Calculated properties

HSE06 ΔSCF on r2SCAN geometries gives a Zn atom (with a share of the trapped electrons; neighbours O at 1.96, 2.00 and 2.09 Å; nearest metal Ga at 2.45 Å; 3.05 Å from the defect) at interstitial H (charge -1; as a hydroxyl; nearest metals Ga at 2.3 Å, Ga at 2.6 Å, Ga at 2.7 Å, Zn at 3.0 Å and Ga at 3.2 Å) in amorphous Ga-Zn oxide (Ga:Zn = 5:1) (remark: not checked against measurements; a learned potential made the glass; metals trap two of the electrons; includes a lasting rearrangement of the glass; without the cell's charged background, about 0.2 eV higher per unit of positive charge) a Zn 2p core-level binding energy shift relative to the Zn average in the defect-free film of 0.00 eV.

DD-r2SCAN predicts that C on O's site next to interstitial Na in α-quartz SiO2 (P3221) (in its lowest form at each charge) (remark: not checked against measurements) has a ΔV_rel (q = -1, E_F = E_V) of 26.0 Å3, a relaxation volume in charge state -1 with the Fermi level at the conduction band minimum of 5.3 Å3, a sensitivity of the defect formation energy to biaxial tensile strain in the (001) plane, charge state -1, electron chemical potential at the VBM of -107 meV/%, a lowest slope of formation energy vs. tensile strain among defect orientations, uniaxial stress along [100], charge -1, Fermi level at the valence band maximum of -61 meV/% and a max ∂E_form/∂ε for [100] uniaxial stress, tension positive, maximum taken over orientations, charge state q = -1, ε_F = VBM of -24 meV/%.

r2SCAN with half a core hole gives an O atom (neighbours Zn at 2.02 Å (which has 4 O), Zn at 2.04 Å (5 O), Zn at 2.05 Å (4 O), In at 2.20 Å (6 O), Zn at 2.28 Å (5 O)) in amorphous In-Zn oxide (In:Zn = 1:5) (defect-free, quenched sample 5, 1 eV broadening, energy scale calibrated to ZnO's measured peak) (remark: such values missed their lab check; a learned potential made the glass) an onset energy of the oxygen K-edge NEXAFS spectrum at the 0.25 Mb level of 532.10 eV, a centre of gravity of the oxygen K-edge X-ray absorption spectrum over 528–548 eV of 538.75 eV, an energy position of peak 1 of 2 in the O K-edge X-ray absorption near-edge structure of 533.7 eV and an energy of the 2nd of 2 maxima in the oxygen K-edge X-ray absorption spectrum of 538.4 eV.

DD-PBE0 gives interstitial H in amorphous In-Al-Zn oxide (In:Al:Zn = 3:1:2) (154-atom sample no. 4, Fermi level at the conduction band minimum, against ½H2) (remark: a learned potential made the glass; the activation energy is too high, to judge by measurements on In-Ga-Zn oxides) a formation energy of the most stable site plus percolation barrier for migration, charge +1 of 0.56 eV.

DFT-r2SCAN predicts that a Zn atom (neighbours O at 1.91, 2.02, 2.09, 2.10 and 2.37 Å; nearest metal In at 2.99 Å) in amorphous In-Ga-Zn oxide (In:Ga:Zn = 4:1:1) (defect-free, quenched sample 5) (remark: not checked against measurements; a learned potential made the glass) has an initial-state chemical shift of the Zn 1s binding energy from its mean in the defect-free film of -0.23 eV.

rev-vdW-DF2 gives gaseous V(S2CNEt2)3 (from the crystal with space group P21/c, 4 formula units per primitive cell) a dipole moment magnitude of 1.11 D and a mean bond length ⟨d(V–S)⟩ of 2.429 Å.

LAK on r2SCAN geometries predicts that a Ga atom (bonded to 4 O; to 5 O without the defect; 1.84 Å from the defect) at an O vacancy (charge 0; the missing O was bonded to 3 Ga; nearest metals Ga at 1.6 Å, Ga at 1.8 Å, Ga at 2.1 Å, Ga at 3.1 Å and Ga at 3.3 Å) in a-Ga2O3 (remark: such values missed their lab check; a learned potential made the glass) has a ⁷¹Ga NMR quadrupolar coupling parameter C_Q of -4.9 MHz.

RPBE//rev-vdW-DF2 gives HfI4 adsorbed on the Hf/N termination of HfN(100) (remark: the same calculation in rev-vdW-DF2 missed its lab check) an adsorption energy (negative values indicate binding) of -2.73 eV and an energy of formation from Hf(s), HI(g) and H2(g) of -7.69 eV.

rev-vdW-DF2 predicts that SiClN(C(CH3)(NCH3))(CH3) adsorbed on Co/Si-terminated CoSi2(110) (remark: this method missed its lab check) has a formation energy, gas references CH4, NH3, SiH4, HCl and H2 of 1.46 eV.

r2SCAN+rVV10 predicts that the etch step *Al + *OH + HI(g) → *Al-I + H2O(g) (HI turning OH into H2O) on amorphous Al2O3 surface with an OH density of 7.2 nm⁻² (1.11 nm^2 surface supercell) (remark: not checked against measurements; a higher saddle may lie on the way; a lower path may exist; one patch of a glass that a learned potential made; other bonds change too; the saddle covers only a later part of the step; the saddle covers only part of the step; the surface is metastable, as it has a lower form) has a transition-state energy relative to the adsorbed products of 0.03 eV.

ωB97X-D3(BJ) predicts that gaseous Cr(CO)5(PH3)⁻ (doublet, in loosely held pieces, anion of: pentacarbonyl(phosphine)chromium) has a zero-point energy of 1.810 eV.

ωB97M-V/SMD//B3LYP-D4 gives the second intermediate in the aqueous oxidation of the Si-Si bond of SiF3-SiF3 (a cluster model of silicon) by HO2⁻ (3 further explicit waters, etchant at 1 mol/L, multistep oxidation; at this point: adduct) a Wiberg bond order between the central Si and the leaving Si of 0.75, a q_IAO(central Si) of 1.61 e and an IAO atomic charge on the departing Si atom of 1.45 e.

DFT-r2SCAN predicts that the point defect Pd_i in orthorhombic Mo2C (molybdenum hemicarbide) (No. 60) (remark: not checked against measurements) has a dissolution energy of Pd, referenced to bulk Pd of 5.27 eV.

r2SCAN-D4/SMD//B3LYP-D4 gives the wet-etch step in which H3PO4 in water breaks the Ge-O bond of Ge(OH)3-OSiH3 (cluster model of the oxide formed on SiGe) (1 explicit waters added, 1 mol/L etchant, associative (A) path, not the lowest-lying path found) (remark: this method missed its lab check) a ΔG‡ at 25 °C (maximum rise in G from the reactants or any prior minimum) of 32.7 kJ mol⁻¹.

DFT-PBEsol predicts that the band of the C-C stretch of CH3 bonded to C (mixed with the rock of CH3 bonded to C; the lower in wavenumber of 2 such; 2 modes per cell) at the reacting site after the step O-H* + Si(OEt)4 → O-Si(OEt)3* + EtOH on a-InGaZnO4 (6.9 OH/nm²) (supercell cross-section 1.2 nm²) (remark: not checked against measurements; one small patch, and a learned potential made the glass; the product may have lower forms) has an out-of-plane IR intensity per cell of 0.1 km/mol.

DD-r2SCAN predicts that the Vac_O-Ba_Hf complex in monoclinic hafnium dioxide (O site in a shell of 3 Hf, mean radius 2.08 Å, charge states -2 and -3 with net moments of 0 μB and 1 μB respectively) (remark: a lower electronic state was found; such values missed their lab check) has a vertical defect-to-conduction-band transition energy, initial charge -3 of 1.36 eV.

HSE06 on r2SCAN geometries predicts that an O atom (bonded to 1 Ga and 3 Zn; 3.61 Å from the defect) at interstitial H (charge -1; as a hydroxyl; nearest metals Zn at 2.4 Å, Ga at 2.6 Å, Zn at 2.6 Å, Ga at 2.6 Å and Zn at 3.0 Å) in amorphous ternary oxide containing gallium and zinc in a mole ratio of 1 to 2 (remark: such values missed their lab check; a learned potential made the glass; metals trap two of the electrons, and in HSE06 such forms are almost never as stable as charge +1) has an oxygen-17 quadrupolar coupling C_Q of -3.55 MHz.

rev-vdW-DF2 gives gaseous Mo(C6H8N)3 (C6H8N has SMILES Cc1ccc(C)[n-]1) (from the crystal with space group P21/c, Z = 8 per primitive cell) a dipole moment magnitude of 5.15 D, a mean bond length ⟨d(Mo–N)⟩ of 2.216 Å and a mean bond length ⟨d(Mo–C)⟩ of 2.304 Å.

ωB97M-V/SMD//B3LYP-D4 with 12 explicit outer waters gives the aqueous reduction [Cu(H2PO4)2(H2O)3] + e⁻ → [Cu(H2PO4)2(H2O)]⁻ + 2 H2O (ligand, in any protonation state: phosphate) (remark: the method's mean absolute error on like measurements is 0.19 V) a standard electrode potential vs SHE of -0.12 V.

r2SCAN+rVV10 gives the reaction NH3(g) + CH3* → NH2* + CH4(g) (exchange with a surface group; the molecule's H atom bonds to the surface group's C atom, and the rest of the molecule stays on the surface) at a surface Ga atom on otherwise clean GaN(10-10), strained by +1.5% in its plane (a neighbouring N bears H, 1.35 nm² cell) (remark: not checked against measurements) an adsorption energy before reaction (negative if bound) of -1.64 eV, a reaction energy from separated reactants to separated products of -0.41 eV and a pre-desorption reaction energy, from separated reactants to adsorbed products of -0.28 eV.

DFT-HSE06 predicts that the point defect Ca_Al in AlN (aluminium nitride) (charge +1, spin 1, about Cs symmetry, nucleus: N with 4 Al at 1.85 to 1.90 Å, 2.82 Å from the atom with the most spin, mean of 2 alike) has an atomic p spin population ρ_p (PAW sphere) of 0.043 electrons.

rev-vdW-DF2 gives I(ads) on NbSi2(10-12) (Si termination, O precoverage 11.7 nm⁻²) (cell cross-section 1.53 nm^2) (remark: this method missed its lab check on clean surfaces; the surface itself rearranges; the layer rearranges into a higher form than its reference, and a lower one may exist; the layer has a lower arrangement that the search missed; may include a further rebuilding of the surface) an adsorption energy (negative values indicate binding) of -2.08 eV and a coverage-induced change in adsorption energy from the clean surface (positive if weaker) of 0.73 eV.

DFT-PBEsol gives Mg substituting for Cu at the (112)[1-10] symmetric tilt grain boundary in θ-CuAl2 (1.21 solute atoms per nm²) (remark: not checked against measurements; may include another fault beside the boundary; a lower structure may exist) a lowest segregation energy relative to the same kind of site in bulk CuAl2 (negative if bound) of -0.94 eV.

RPBE//rev-vdW-DF2 gives the dissociation of adsorbed SiH2Cl2 into adsorbed SiHCl2 and H on the Ta-covered, Si-terminated TaSi2(10-12) surface (17.7 Ta nm⁻²) (cell cross-section 1.53 nm^2) (remark: the layer has a lower arrangement that the search missed; the barrier may be far too high, as the path may not begin at the reactant's lowest pose; the saddle is mainly another motion than the bond's breaking; the clean surface's value is doubtful; further bonds break past the saddle; it binds differently on the clean surface) a change in transition-state energy from the clean surface, with both energies relative to the gas of -0.02 eV.